## one Cs atom on a free-standing graphene membrane from which one C atom has been removed
HSE06+rVV10 on r2SCAN+rVV10 geometries results
remark: the same calculation in r2SCAN+rVV10 missed its lab check
binding energy at the most stable site, relative to the free atom (positive = bound): 2.82 eV
saddle-point energy for permeation relative to the free atom: 8.31 eV
lowest-energy-site energy with respect to an adatom on the pristine monolayer: -1.17 eV
transition-state energy for passing through the sheet, relative to an adatom on the pristine sheet: 9.96 eV

## single Ir atom on unsupported 1H-phase WSe₂ monolayer with one substitutional O at an upper-face Se site
HSE06+rVV10 on r2SCAN+rVV10 geometries results
remark: the same calculation in r2SCAN+rVV10 missed its lab check
binding energy at the most stable site, relative to the free atom (positive = bound): 2.95 eV
lowest-energy-site energy with respect to an adatom on the pristine monolayer: -0.44 eV

## one Y atom on free-standing graphene with a hexavacancy (one ring removed)
r2SCAN+rVV10 results
remark: this method missed its lab check
binding energy at the most stable site, relative to the free atom (positive = bound): 10.00 eV
energy of the Y atom at its global minimum site, bulk Y as reference: -5.67 eV
lowest-energy-site energy with respect to an adatom on the pristine monolayer: -8.26 eV

## one Si atom on free-standing graphene with a divacancy
r2SCAN+rVV10 results
remark: barely checked against measurements
binding energy at the most stable site (relative to the free atom, positive if bound): 8.23 eV

## one Ta atom on a free-standing trigonal-prismatic (1H) TaS₂ monolayer missing one S atom from its upper face
rev-vdW-DF2 results
remark: the same calculation in r2SCAN+rVV10 missed its lab check
binding energy at the most stable site, relative to the free atom (positive = bound): 6.86 eV
saddle-point energy for permeation relative to the free atom: -4.81 eV
energy of the Ta atom at its global minimum site, bulk Ta as reference: 1.40 eV
saddle-point energy for Ta permeation through the sheet, relative to bulk Ta: 3.44 eV
lowest-energy-site energy with respect to an adatom on the pristine monolayer: 0.48 eV
transition-state energy for passing through the sheet, relative to an adatom on the pristine sheet: 2.52 eV

## Al (Fm-3m), Mo-H pair (Mo on Al's site and interstitial H), 108-site supercell, 3.40 Å apart, sharing 2 host neighbours, H beside 4 Al
DFT-r2SCAN results
remark: not checked against measurements
Eb (positive if bound): 0.095 eV

## nickel monoaluminide (Pm3̄m), pair of off-center substitutional O atoms on Ni sites, CsCl-type, 108-site supercell, O–O separation 2.36 Å, lattice-site separation 2.86 Å, 2 common host neighbors, one O coordinated to 4 Al, the other to 4 Al and 1 Ni
RPBE on rescaled r2SCAN geometries results
remark: not checked against measurements; may include binding to the vacancy beside O; the interaction reaches far, so further shells and periodic images may matter
Eb (positive if bound): 0.729 eV

## one Pt atom on free-standing monolayer 1H-MoTe2 with two Te vacancies, one in each face and as close as they can be
r2SCAN+rVV10 results
remark: this method missed its lab check
binding energy at the most stable site, relative to the free atom (positive = bound): 6.10 eV
saddle-point energy for permeation relative to the free atom: -5.09 eV
energy of the Pt atom at its global minimum site, bulk Pt as reference: 0.01 eV
saddle-point energy for Pt permeation through the sheet, relative to bulk Pt: 1.02 eV
lowest-energy-site energy with respect to an adatom on the pristine monolayer: -2.47 eV
transition-state energy for passing through the sheet, relative to an adatom on the pristine sheet: -1.46 eV

## single Na atom on freestanding pristine monolayer 1H-WSe₂
rev-vdW-DF2 on r2SCAN+rVV10 geometries results
remark: the same calculation in r2SCAN+rVV10 missed its lab check
binding energy at the most stable site, relative to the free atom (positive = bound): 0.52 eV
saddle-point energy for permeation relative to the free atom: 5.53 eV

## one Ir atom on a free-standing graphene monolayer with a divacancy and 4 substitutional O at its rim
HSE06+rVV10 on r2SCAN+rVV10 geometries results
remark: the same calculation in r2SCAN+rVV10 missed its lab check; a lower state that displaces an atom of the sheet isn't counted
binding energy at the most stable site, relative to the free atom (positive = bound): 2.44 eV
lowest-energy-site energy with respect to an adatom on the pristine monolayer: -1.26 eV

## lone Au atom on free-standing trigonal-prismatic (1H) monolayer MoS₂ with two O replacing the stacked S pair of one column
RPBE on r2SCAN+rVV10 geometries results
remark: the same calculation in r2SCAN+rVV10 missed its lab check; a site away from the opening is lower
binding energy at the most stable site, relative to the free atom (positive = bound): 0.18 eV
lowest-energy-site energy with respect to an adatom on the pristine monolayer: 0.15 eV

## one Zr atom on a free-standing graphene monolayer with a divacancy and 4 substitutional N at its rim
RPBE on r2SCAN+rVV10 geometries results
remark: the same calculation in r2SCAN+rVV10 missed its lab check
binding energy at the most stable site, relative to the free atom (positive = bound): 7.80 eV
saddle-point energy for permeation relative to the free atom: -6.36 eV
lowest-energy-site energy with respect to an adatom on the pristine monolayer: -6.41 eV
transition-state energy for passing through the sheet, relative to an adatom on the pristine sheet: -4.97 eV

## one Ru atom on free-standing pristine hexagonal bilayer SiO2
rev-vdW-DF2 on r2SCAN+rVV10 geometries results
remark: the same calculation in r2SCAN+rVV10 missed its lab check
binding energy at the most stable site, relative to the free atom (positive = bound): 0.62 eV
saddle-point energy for permeation relative to the free atom: -0.30 eV

## Pd single atom on free-standing 1L 1H-MoS₂ with three S column vacancies about one ring
rev-vdW-DF2 on r2SCAN+rVV10 geometries results
remark: the same calculation in r2SCAN+rVV10 missed its lab check
binding energy at the most stable site, relative to the free atom (positive = bound): 4.64 eV
saddle-point energy for permeation relative to the free atom: -2.99 eV
lowest-energy-site energy with respect to an adatom on the pristine monolayer: -2.29 eV
transition-state energy for passing through the sheet, relative to an adatom on the pristine sheet: -0.65 eV

## Cu (Fm-3m), Ta-H pair (Ta on Cu's site and interstitial H), 108-site supercell, 3.21 Å apart, sharing 3 host neighbours, H beside 6 Cu
RPBE on rescaled r2SCAN geometries results
remark: not checked against measurements
Eb (positive if bound): -0.127 eV

## one Na atom on free-standing monolayer 1T-ZrS2 with two S vacancies, one in each face and as close as they can be
rev-vdW-DF2 on r2SCAN+rVV10 geometries results
remark: the same calculation in r2SCAN+rVV10 missed its lab check; the empty opening is metastable; a site away from the opening is lower
binding energy at the most stable site, relative to the free atom (positive = bound): 2.39 eV
lowest-energy-site energy with respect to an adatom on the pristine monolayer: 0.06 eV

## isolated hafnium atom on a free-standing hexagonal BN monolayer with a quadruple vacancy, formed by removing one N atom and the three atoms bonded to it
r2SCAN+rVV10 results
remark: this method missed its lab check
binding energy at the most stable site, relative to the free atom (positive = bound): 14.56 eV
energy of the Hf atom at its global minimum site, bulk Hf as reference: -7.87 eV
lowest-energy-site energy with respect to an adatom on the pristine monolayer: -13.69 eV

## one Sc atom on free-standing monolayer graphene with three missing atoms forming a trivacancy
HSE06+rVV10 on r2SCAN+rVV10 geometries results
remark: the same calculation in r2SCAN+rVV10 missed its lab check
binding energy at the most stable site, relative to the free atom (positive = bound): 7.16 eV
saddle-point energy for permeation relative to the free atom: -7.12 eV
lowest-energy-site energy with respect to an adatom on the pristine monolayer: -5.96 eV
transition-state energy for passing through the sheet, relative to an adatom on the pristine sheet: -5.92 eV

## single Ni atom on freestanding pristine monolayer 1H-WS₂
rev-vdW-DF2 on r2SCAN+rVV10 geometries results
remark: the same calculation in r2SCAN+rVV10 missed its lab check
binding energy at the most stable site, relative to the free atom (positive = bound): 3.16 eV
saddle-point energy for permeation relative to the free atom: 0.71 eV

## one In atom on free-standing monolayer 1T-PtS2 with one S vacancy in the upper face
HSE06+rVV10 on r2SCAN+rVV10 geometries results
remark: the same calculation in r2SCAN+rVV10 missed its lab check
binding energy at the most stable site, relative to the free atom (positive = bound): 2.98 eV
saddle-point energy for permeation relative to the free atom: -0.71 eV
lowest-energy-site energy with respect to an adatom on the pristine monolayer: -1.02 eV
transition-state energy for passing through the sheet, relative to an adatom on the pristine sheet: 1.26 eV

## free-standing monolayer h-BN with a four-atom hole (one N and its three neighbours) whose 6 rim atoms each carry one H, plus one adsorbed Pt atom
HSE06+rVV10 on r2SCAN+rVV10 geometries results
remark: the same calculation in r2SCAN+rVV10 missed its lab check
binding energy at the most stable site, relative to the free atom (positive = bound): 1.73 eV
saddle-point energy for permeation relative to the free atom: -0.49 eV
lowest-energy-site energy with respect to an adatom on the pristine monolayer: -0.18 eV
transition-state energy for passing through the sheet, relative to an adatom on the pristine sheet: 1.06 eV

## one Bi atom adsorbed on freestanding graphene with an SW defect
rev-vdW-DF2 on r2SCAN+rVV10 geometries results
remark: the same calculation in r2SCAN+rVV10 missed its lab check
binding energy at the most stable site, relative to the free atom (positive = bound): 0.44 eV
saddle-point energy for permeation relative to the free atom: 7.86 eV
lowest-energy-site energy with respect to an adatom on the pristine monolayer: -0.26 eV
transition-state energy for passing through the sheet, relative to an adatom on the pristine sheet: 8.04 eV

## one Hf atom on a free-standing GaS monolayer missing one S atom from its upper face
HSE06+rVV10 on r2SCAN+rVV10 geometries results
remark: the same calculation in r2SCAN+rVV10 missed its lab check
binding energy at the most stable site, relative to the free atom (positive = bound): 6.35 eV
saddle-point energy for permeation relative to the free atom: -2.36 eV
lowest-energy-site energy with respect to an adatom on the pristine monolayer: -5.41 eV
transition-state energy for passing through the sheet, relative to an adatom on the pristine sheet: -1.43 eV

## single Ag atom on unsupported 1H-phase WS₂ monolayer with a pore left by removing one W and its full shell of six S
RPBE on r2SCAN+rVV10 geometries results
remark: the same calculation in r2SCAN+rVV10 missed its lab check; the empty opening is metastable
binding energy at the most stable site, relative to the free atom (positive = bound): 3.88 eV
lowest-energy-site energy with respect to an adatom on the pristine monolayer: -3.85 eV